Simulation summary

formula & system & functional & remark & initial-state ΔBE(Ga 1s) vs. the Ga mean in the defect-free film [eV] & initial-state chemical shift of the Ga 1s XPS binding energy from the same atom's defect-free value [eV] \\
\hline
amorphous indium gallium oxide with an atomic In:Ga ratio of 3:1 & Ga atom (bonded to 4 O; 3.67 Å from the defect) at an O vacancy (charge +2; the missing O was bonded to 3 In and 1 Ga; nearest metals In at 2.1 Å, Ga at 2.4 Å, In at 2.5 Å, In at 2.7 Å and Ga at 3.3 Å) & DFT (r2SCAN) & not checked against measurements; a learned potential made the glass; without the cell's charged background, about 0.2 eV higher per unit of positive charge; with the core hole its sign may differ & 0.64 & 0.43 \\
amorphous Ga-Zn oxide (Ga:Zn = 2:1) & Ga atom (bonded to 4 O; 3.90 Å from the defect) at an O vacancy holding one H (charge -1; as H on metal; the missing O was bonded to 3 Ga; nearest metals Ga at 1.5 Å, Ga at 1.7 Å, Ga at 2.1 Å, Zn at 3.6 Å and Ga at 3.6 Å) & DFT (r2SCAN) & not checked against measurements; a learned potential made the glass; metals trap two of the electrons; without the cell's charged background, about 0.2 eV higher per unit of positive charge; with the core hole its sign may differ & -0.53 & -0.02 \\
amorphous gallium zinc oxide with an atomic Ga:Zn ratio of 5:1 & Ga atom (bonded to 5 O; to 4 O without the defect; 3.45 Å from the defect) at interstitial H (charge -1; as H on metal; nearest metals Zn at 1.6 Å, Ga at 1.8 Å, Ga at 2.7 Å, Ga at 2.8 Å and Ga at 2.8 Å) & DFT (r2SCAN) & not checked against measurements; a learned potential made the glass; usually not the lowest form at this charge; without the cell's charged background, about 0.2 eV higher per unit of positive charge; with the core hole its sign may differ & -0.24 & -0.31 \\
amorphous InGaZnO_x (In/Ga/Zn molar ratio 2/1/3) & Ga atom (bonded to 4 O; 2.42 Å from the defect) at interstitial H (charge -1; as a hydroxyl; nearest metals Zn at 2.4 Å, Ga at 2.4 Å, Zn at 2.4 Å, Zn at 2.7 Å and Ga at 3.1 Å) & DFT (r2SCAN) & not checked against measurements; a learned potential made the glass; it may ionize in a larger cell; metals trap two of the electrons, and in HSE06 such forms are almost never as stable as charge +1; without the cell's charged background, about 0.2 eV higher per unit of positive charge; with the core hole its sign may differ & 0.19 & 0.38 \\
amorphous indium gallium oxide with an atomic In:Ga ratio of 1:5 & Ga atom (neighbours O at 1.84, 1.87 and 1.87 Å; H at 1.62 Å; nearest metal Ga at 2.78 Å; 1.62 Å from the defect) at an O vacancy holding one H (charge +1; as H on metal; the missing O was bonded to 1 In and 2 Ga; nearest metals Ga at 1.9 Å, Ga at 2.1 Å, In at 2.2 Å, Ga at 3.6 Å and Ga at 3.6 Å) & DFT (r2SCAN) & not checked against measurements; a learned potential made the glass; without the cell's charged background, about 0.2 eV higher per unit of positive charge; with the core hole its sign may differ & 0.26 & 0.40 \\
amorphous InGaZnO4 (cooled at 3 K/ps) & Ga atom (bonded to 5 O; to 4 O without the defect; 2.34 Å from the defect) at interstitial H (charge +1; as a hydroxyl; nearest metals Ga at 2.3 Å, Ga at 2.6 Å, In at 2.8 Å, Zn at 2.9 Å and In at 3.0 Å) & DFT (r2SCAN) & not checked against measurements; a learned potential made the glass; includes a lasting rearrangement of the glass; without the cell's charged background, about 0.2 eV higher per unit of positive charge; with the core hole its sign may differ & 0.06 & 0.09 \\
amorphous InGaZnO_x (In/Ga/Zn molar ratio 2/1/2) & Ga atom (bonded to 4 O; to 5 O without the defect; 2.06 Å from the defect) at an O vacancy (charge +2; the missing O was bonded to 2 In, 1 Ga and 1 Zn; nearest metals Ga at 2.1 Å, Zn at 2.4 Å, In at 2.4 Å, In at 2.7 Å and Ga at 3.0 Å) & DFT (r2SCAN) & not checked against measurements; a learned potential made the glass; includes a lasting rearrangement of the glass; without the cell's charged background, about 0.2 eV higher per unit of positive charge; with the core hole its sign may differ & 0.27 & 0.34 \\
amorphous In-Ga-Zn oxide (In:Ga:Zn = 3:2:1) & Ga atom (neighbours O at 1.87, 1.87 and 1.95 Å; H at 1.61 and 2.00 Å; nearest metal Zn at 3.17 Å; 1.61 Å from the defect) at an O vacancy holding two H (charge 0; as two H on metals; the missing O was bonded to 1 In, 1 Ga and 1 Zn; nearest metals Ga at 1.8 Å, Zn at 1.9 Å, In at 2.2 Å, Ga at 3.2 Å and Ga at 3.5 Å) & DFT (r2SCAN) & not checked against measurements; a learned potential made the glass; with the core hole its sign may differ & 0.14 & 0.29 \\
amorphous InGaZnO_x (In/Ga/Zn molar ratio 3/1/1) & Ga atom (bonded to 4 O; 3.70 Å from the defect) at interstitial H (charge -1; as H on metal; nearest metals Zn at 1.6 Å, In at 2.3 Å, In at 2.6 Å, Zn at 3.7 Å and Ga at 3.7 Å) & DFT (r2SCAN) & not checked against measurements; a learned potential made the glass; usually not the lowest form at this charge; includes a lasting rearrangement of the glass; without the cell's charged background, about 0.2 eV higher per unit of positive charge; with the core hole its sign may differ & -0.28 & 0.00 \\
amorphous Ga-Zn oxide (Ga:Zn = 1:2) & Ga atom (neighbours O at 1.82, 1.84 and 1.86 Å; H at 1.68 Å; nearest metal Zn at 2.77 Å; 1.68 Å from the defect) at an O vacancy with one H 4.0 Å away (charge -1; as H on metal; the missing O was bonded to 1 Ga and 2 Zn; the metals nearest to the vacant site are Zn at 1.4 Å, Zn at 1.7 Å, Ga at 2.1 Å, Ga at 3.1 Å and Zn at 3.2 Å) & DFT (r2SCAN) & not checked against measurements; a learned potential made the glass; metals trap two of the electrons, and in HSE06 such forms are almost never as stable as charge +1; without the cell's charged background, about 0.2 eV higher per unit of positive charge; with the core hole its sign may differ & 0.29 & 0.77 \\
amorphous gallium zinc oxide with an atomic Ga:Zn ratio of 1:1 & Ga atom (bonded to 4 O; 3.65 Å from the defect) at interstitial H (charge +1; as a hydroxyl; nearest metals Zn at 2.3 Å, Zn at 2.4 Å, Zn at 2.4 Å, Zn at 2.6 Å and Ga at 3.6 Å) & DFT (r2SCAN) & not checked against measurements; a learned potential made the glass; without the cell's charged background, about 0.2 eV higher per unit of positive charge; with the core hole its sign may differ & -0.03 & -0.06 \\
amorphous-phase Ga2O3 & Ga atom (with a share of the trapped electrons; neighbours O at 1.95, 1.97, 1.99 and 2.04 Å; nearest metal Ga at 2.44 Å; 2.59 Å from the defect) at interstitial H (charge -1; as a hydroxyl; nearest metals Ga at 2.4 Å, Ga at 2.6 Å, Ga at 3.0 Å, Ga at 3.4 Å and Ga at 3.4 Å) & DFT (r2SCAN) & not checked against measurements; a learned potential made the glass; metals trap two of the electrons; includes a lasting rearrangement of the glass; without the cell's charged background, about 0.2 eV higher per unit of positive charge; with the core hole its sign may differ & 0.04 & -0.33 \\